First-principles data

Crystal  System  Theory  Minimum Pt-Pt interatomic distance in the cluster [angstrom]  Nearest-neighbour distance to surface Cu [angstrom]  Cluster net charge from Bader analysis [e]  Total Hirshfeld spin moment of the cluster [μB]  Binding energy of the cluster to the surface, relative to the free cluster in the same frozen geometry (positive if bound) [eV]
adsorbed Pt cluster of size n = 2 on Cu(111)  lowest-energy 2D structure, lying flat  r2SCAN+rVV10  2.58  2.44  -0.77  0.0  6.87